According to PBEsol+SOC, V<sub>2</sub>Sn<sub>2</sub>S<sub>7</sub>Se (space group P3m1, #156) (in the unit cell of Nb<sub>2</sub>Sn<sub>2</sub>S<sub>7</sub>Se) has a calculated band gap E<sub>g</sub> of 0.00 eV.

At the PBEsol+DMFT level, WCoFe<sub>6</sub> (space group Fmmm, #69) shows a calculated band gap E<sub>g</sub> of 0.00 eV.

According to LAK, TaTi<sub>3</sub>C<sub>2</sub>Ge<sub>2</sub> (space group Pmm2, #25) has a calculated band gap E<sub>g</sub> of 0.00 eV.

According to r2SCAN, NiPb4 (space group P3121) (on the lattice of NiSn4) has a calculated band gap E<sub>g</sub> of 0.00 eV.

According to HSE06, HfO (space group P-62m, #189) (-2% [11-20] uniaxial strain) has a calculated band gap E<sub>g</sub> of 0.42 eV.

At the HSE06 level, Ca<sub>2</sub>GeO<sub>4</sub> (space group I4/mmm, #139) (16 GPa) shows a calculated band gap E<sub>g</sub> of 6.15 eV.

At the HSE06 level, SrRuCoO<sub>6</sub> (space group P-31m, #162) shows a calculated band gap E<sub>g</sub> of 0.00 eV.

At the HSEsol level, Cd<sub>4</sub>Sn<sub>2</sub>S<sub>3</sub>Te<sub>3</sub> (space group P3m1, #156) shows a calculated band gap E<sub>g</sub> of 0.00 eV.

At the PBE0 level, BeO (space group Fm-3m) shows a calculated band gap E<sub>g</sub> of 11.10 eV. Measurements on BeO (P63mc) find a band gap of 10.6 eV.

At the LDA level, LiBi<sub>2</sub>NbO<sub>6</sub> (space group R3, #146) shows a calculated band gap E<sub>g</sub> of 2.89 eV.

At the PBEsol level, MgTi<sub>2</sub>C (space group R-3m, #166) shows a calculated band gap E<sub>g</sub> of 0.00 eV.

According to rev-vdW-DF2, Sn<sub>2</sub>H<sub>2</sub>Cl<sub>4</sub> (space group P2<sub>1</sub>/c, #14) (1.5 GPa) has a calculated band gap E<sub>g</sub> of 3.09 eV.

At the r2SCANh+SOC level, Pb<sub>4</sub>Sn<sub>2</sub>S<sub>3</sub>Se<sub>3</sub> (space group Cm, #8) (under biaxial strain of -0.5% in the (100) plane) shows a calculated band gap E<sub>g</sub> of 0.49 eV.

According to r2SCAN, Ta<sub>4</sub>Co<sub>5</sub> (space group I4/mmm, #139) has a calculated band gap E<sub>g</sub> of 0.00 eV.

According to DD-PBE0, C<sub>6</sub>H<sub>8</sub>B<sub>2</sub>O<sub>4</sub> (space group P-1, #2) has a calculated band gap E<sub>g</sub> of 5.83 eV.

According to TASK, Fe<sub>5</sub>Ga<sub>2</sub>Pb (space group I4/mmm, #139) has a calculated band gap E<sub>g</sub> of 0.00 eV.

At the LDA level, LiHfRh<sub>4</sub>Zn<sub>2</sub> (space group P4/mmm, #123) shows a calculated band gap E<sub>g</sub> of 0.00 eV.

At the M11 level, In<sub>5</sub>AlAs<sub>4</sub>Sb<sub>2</sub> (space group Pmm2, #25) ([010]–[100] shear strain: +3.6%) shows a calculated band gap E<sub>g</sub> of 4.34 eV.

According to HISS, C<sub>10</sub>H<sub>18</sub>Br<sub>2</sub>N<sub>4</sub>S<sub>2</sub>Sn (space group P-1, #2) (uniaxial [010] strain of +2.4%, laterally clamped) (remark: doubtful: the cells may differ in a second way, such as a distortion that only some of them made, so their differences needn't come from the stated change) has a calculated band gap E<sub>g</sub> of 4.97 eV.

According to HSEsol, YIrGe<sub>2</sub> (space group Cmcm, #63) has a calculated band gap E<sub>g</sub> of 0.00 eV.

At the HSE06 level, AgLuS<sub>2</sub> (space group R-3m, #166) shows a calculated band gap E<sub>g</sub> of 3.12 eV.

According to HSE06, ZnSnSe (space group R3m, #160) (in the unit cell of HgSnSe) has a calculated band gap E<sub>g</sub> of 0.74 eV.

At the DSH level, FrRb<sub>2</sub>VTe<sub>4</sub> (space group I-42m, #121) (in the unit cell of FrRb<sub>2</sub>TaTe<sub>4</sub>) shows a calculated band gap E<sub>g</sub> of 2.56 eV.

At the HISS level, MoB<sub>4</sub> (space group Immm, #71) shows a calculated band gap E<sub>g</sub> of 0.00 eV.

At the SCAN+rVV10 level, Hg<sub>2</sub>MgSSe<sub>2</sub> (space group P-3m1, #164) (in the unit cell of Cd<sub>2</sub>MgSSe<sub>2</sub>) shows a calculated band gap E<sub>g</sub> of 0.00 eV.

At the LAK level, W5V2 (space group I4/mmm) shows a calculated band gap E<sub>g</sub> of 0.00 eV.

At the PBEsol level, Cd<sub>4</sub>Zn<sub>4</sub>Se<sub>7</sub>Te (space group Pmm2, #25) shows a calculated band gap E<sub>g</sub> of 0.56 eV.

According to Hartree-Fock, Ba2SrIn2As4 (space group C2/m) (+2.4% biaxial strain in the (001) plane) (remark: doubtful) has a calculated band gap E<sub>g</sub> of 5.46 eV.

According to PBEsol, GdAgSe<sub>2</sub> (space group I4<sub>1</sub>md, #109) (3 GPa) has a calculated band gap E<sub>g</sub> of 0.23 eV.

At the HSE06 level, Pt<sub>3</sub>Sn (space group Fm-3m, #225) shows a calculated band gap E<sub>g</sub> of 0.00 eV.

According to LDA (VWN), TiAu<sub>2</sub>Al (space group P4/mmm, #123) has a calculated band gap E<sub>g</sub> of 0.00 eV.

At the HSE06@PBE level, Ga5PAs4 (space group Imm2) (-1.5% biaxial strain in the (001) plane) shows a calculated band gap E<sub>g</sub> of 1.59 eV. In the lab, unstrained GaP0.2As0.8 (alloy, F-43m) shows a band gap of 1.65 eV (300 K, direct, electroreflectance).